We ran r2SCAN on ordered Cd0.5Hg0.5S (space group Pmc2_1) and found that its relative energy E_rel (reference: Pna21 ordering) is -0.062 meV atom⁻¹. We ran HSE06 on BeZnTe2 (space group Pm) (Pm ordering, 58% unlike pairs) (remark: doubtful: it includes the strain energy of another functional's geometry) and found that its relative energy E_rel (reference: Pna21 ordering) is 11.17 meV atom⁻¹.